Q: What does r2SCAN+rVV10 give for the reaction Si-C + NH3 → Si-NH2 + H-C of one molecule with one Si-C bond in amorphous SiBCN with 8% H (modelled as Si28B24N54C8H10) (at one 1.82 Å bond picked as typical, with the attacked Si bonded to 3 N and 1 C, and the leaving C to 2 B and 2 Si at angles of 104°, 111° and 119° to the bond) (remark: this method missed its lab check on reaction energies; the glass is a bond-switching model; other bonds change too; this glass's gap and easiest reactions may be those of defects)?
A: The Gibbs free energy of reaction at 25 °C with each gas at 1 bar is 7.24 eV, the Gibbs free energy of reaction at 400 °C with each gas at 1 bar is 7.96 eV and the Gibbs free energy of reaction at 900 °C with each gas at 1 bar is 8.90 eV.

Task: estimate the r2SCAN+rVV10 result for the reaction Si-H + H2O → Si-OH + H2 of one molecule with one Si-H bond in a-Si:H with C_H = 10 at.% (simulation cell: H12Si108) (at one 1.49 Å bond picked as typical, with the attacked Si bonded to H at 1.49, H at 1.49, Si at 2.34 and Si at 2.36 Å, and the leaving H to 1 Si) (remark: this method missed its lab check on reaction energies; a learned potential made the glass; some cells of the glass have a lower form).
Answer: ΔrG at 25 °C and gas partial pressures of 1 bar each, with the by-product released as a gas -0.61 eV, ΔrG at 400 °C and gas partial pressures of 1 bar each, with the by-product released as a gas -0.50 eV and ΔrG at 900 °C and gas partial pressures of 1 bar each, with the by-product released as a gas -0.38 eV

Task: estimate the r2SCAN+rVV10 result for the reaction Si-N + H2 → Si-H + H-N of one molecule with one Si-N bond in silicon-rich hydrogenated amorphous silicon nitride (SiN:H) with 13% H (modelled as Si52N56H16) (at one 1.71 Å bond picked as typical, with the attacked Si bonded to 4 N, and the leaving N to 3 Si at angles of 105° and 117° to the bond) (remark: this method missed its lab check on reaction energies; the glass is a bond-switching model; the attacked bond doesn't fully break).
Answer: Gibbs free energy of reaction at 25 °C with each gas at 1 bar 1.71 eV, Gibbs free energy of reaction at 400 °C with each gas at 1 bar 2.22 eV and Gibbs free energy of reaction at 900 °C with each gas at 1 bar 2.91 eV

Task: estimate the r2SCAN+rVV10 result for the reaction Si-C + CH3OH → Si-OCH3 + H-C of one molecule with one Si-C bond in amorphous SiCN:H dielectric whose H atomic fraction is 39% (represented by Si36N22C28H54) (one bond of length 1.89 Å, chosen for low product energy, between the attacked Si (bound to 1 H, 1 N and 2 C) and the departing C (bound to 1 H and 3 Si, at 90°, 110° and 146° to the bond)) (remark: this method missed its lab check on reaction energies; the glass is a bond-switching model).
Answer: Gibbs free energy of reaction at 25 °C with each gas at 1 bar -1.65 eV, Gibbs free energy of reaction at 400 °C with each gas at 1 bar -0.97 eV and Gibbs free energy of reaction at 900 °C with each gas at 1 bar -0.12 eV

Q: What does r2SCAN+rVV10 give for the reaction Si-O + H2O → Si-OH + H-O of one molecule with one Si-O bond in non-crystalline La2Si2O7 (at one 1.62 Å bond selected for low product energy, attacked Si coordinated by 4 O, leaving O by 1 Si and 2 La, its other bonds at 100° and 145° to the breaking bond) (remark: this method missed its lab check on reaction energies; a learned potential made the glass; other bonds change too; the search is unsure in glasses with a metal)?
A: The Gibbs free energy of reaction at 25 °C with each gas at 1 bar is -0.83 eV, the Gibbs free energy of reaction at 400 °C with each gas at 1 bar is -0.19 eV and the Gibbs free energy of reaction at 900 °C with each gas at 1 bar is 0.62 eV.

Task: estimate the r2SCAN+rVV10 result for the reaction Si-CH3 + HF → Si-F + CH4 of one molecule with one Si-CH3 bond in hydrogenated amorphous silicon carbide (SiC:H) with 42% H (modelled as Si40C44H60) (at one 1.86 Å bond picked as typical, with the attacked Si bonded to 4 C, and the leaving C to 3 H and 1 Si at angles of 107°, 113° and 114° to the bond) (remark: this method missed its lab check on reaction energies; the glass is a bond-switching model).
Answer: ΔrG at 25 °C and gas partial pressures of 1 bar each, with the by-product released as a gas -1.61 eV, ΔrG at 400 °C and gas partial pressures of 1 bar each, with the by-product released as a gas -1.59 eV and ΔrG at 900 °C and gas partial pressures of 1 bar each, with the by-product released as a gas -1.52 eV

Q: What does r2SCAN+rVV10 give for the reaction Si-OH + HCl → Si-Cl + H2O of one molecule with one Si-OH bond in amorphous SiO2 (OH/Si = 1/6, modeled as Si36O75H6) (one 1.62 Å bond chosen for a low-energy saddle point, first coordination shell 4 O around the attacked Si and 1 H + 1 Si around the leaving O, whose bond angle is 118°) (remark: this method missed its lab check on reaction energies; the glass is a bond-switching model)?
A: The ΔrG at 25 °C and gas partial pressures of 1 bar each, with the by-product released as a gas is 0.19 eV, the ΔrG at 400 °C and gas partial pressures of 1 bar each, with the by-product released as a gas is 0.16 eV and the ΔrG at 900 °C and gas partial pressures of 1 bar each, with the by-product released as a gas is 0.15 eV.

Q: What does r2SCAN+rVV10 give for the reaction Ga-O + HF → Ga-F + H-O of one molecule with one Ga-O bond in non-crystalline InGaZnO4 (single reaction site picked for a low TS: breaking bond 1.84 Å, first shell of attacked Ga 4 O, first shell of leaving O 3 Ga, angles to the bond at leaving atom 114° and 152°) (remark: this method missed its lab check on reaction energies; a learned potential made the glass; other bonds change too; the search is unsure in glasses with a metal; the molecule falls apart with no barrier; the attacked bond doesn't fully break)?
A: The Gibbs free energy of reaction at 25 °C with each gas at 1 bar is -0.35 eV, the Gibbs free energy of reaction at 400 °C with each gas at 1 bar is 0.22 eV and the Gibbs free energy of reaction at 900 °C with each gas at 1 bar is 0.94 eV.